Calculated properties

[r²SCANh] scheelite SrWO4 (I41/a): calculated minimum direct band gap = 5.90 eV, D_calc = 6.36 g/cc, E_hull (compound itself excluded from the hull) = -123 meV/atom [expt.: density = 6.354 g/cm³ (scheelite)]
[r²SCAN with independent particles and HSE06's gap, at 589 nm] rhombohedral Ag3BO3 (R-3c), gap: HSE06, wavelength: 589, thickness: 500: index of refraction at λ = 589 nm (if hν is below the direct bandgap) = 2.23, birefringence Δn at 589 nm for a photon energy below the direct gap = 0.132
[DFT (PBEsol)] zinc-blende AlAs (F-43m): D_calc = 3.70 g/cc, E_hull (compound itself excluded from the hull) = -437 meV/atom [expt.: density = 3.73 g/cm³ (300 K)]
[DFT (r2SCAN)] tetragonal LaNiBN (P4/nmm): total magnetic moment per atom = 0.00 μ_B/atom
[r²SCAN, with independent particles] trigonal Sc2Rh3Zn (P-3m1): thin-film extinction coefficient (k) at λ = 193 nm = 2.25, film RI at 193 nm = 1.19
[r²SCAN+DMFT at 600 K with a fixed double counting] FeCo4 (I4/m), double counting: fixed, bands: r2scan, kelvin: 600: resistivity change with the assumed scattering rate scaled by 0.1 = 33 %, electronic thermal conductivity κe in the paramagnetic state at 600 K from DMFT = 42.2 W/(m·K)
[DFT (PBEsol)] face-centered cubic Pt: heat of formation = 0.00 eV per atom
[r²SCAN+rVV10] monoclinic KCd2Br5 (P2_1/m): heat of formation = -1.22 eV per atom